Calculated properties

rev-vdW-DF2 run on CH3C(CH)CH2(ads) → CH3C(CH)CH(ads) + H(ads) on Al/Cu-terminated θ-CuAl2(101) (remark: this method missed its lab check; the surface itself rearranges) finished: activation energy (E_a) relative to the adsorbed reactant state = 1.30 eV
r2SCAN+rVV10 run on AlEt3 adsorbed on the adsorbate-free Cu(100) surface, coverage 0.99 per nm², intact finished: surface deformation energy = 0.16 eV, E_def(adsorbate) = 1.42 eV, E_int between the deformed adsorbate and surface = -3.34 eV, non-local dispersion part of the adsorption energy = -0.74 eV
TASK on r2SCAN+rVV10 geometries run on (001)-oriented polar orthorhombic ZrO2 (space group Pca2_1) between short-circuited titanium-terminated TiN(111) electrodes, 8 cation planes thick, rock-salt TiN strained to fit the film, abrupt single-domain model, polarization counted from cubic fluorite, with 1/2 N added for each outermost cation at its top interface, polarized away from the top interface (remark: the same calculation in HSE06 missed its lab check; a band edge is near the Fermi level in r2SCAN+rVV10, so carriers may spill into the film; electrons in the film probably pin an interface's barrier) finished: Schottky barrier for electrons Φ_Bn (P away from the contact) = 1.12 eV, E_C − E_F at the interface that the polarisation points towards = 0.20 eV, Schottky barrier for holes Φ_Bp (P away from the contact) = 4.01 eV, hole barrier height for polarization directed toward the interface = 4.94 eV
RPBE + transition-state theory with a kT/h prefactor run on an O vacancy near the interface of SiO2 on Si0.5Ge0.5(001) strained to Si, 5.7 Å into the amorphous SiO2 from interface 1, total charge 0, reaction: Si-Si + a free H atom → Si• + H-Si, or a bridge of H (remark: one path at one site in one model; not checked against measurements) finished: log10(k_reverse [s⁻¹]) at 125 °C, incl. ZPE = 2.0, log10(k_reverse [s⁻¹]) at 400 °C, incl. ZPE = 6.7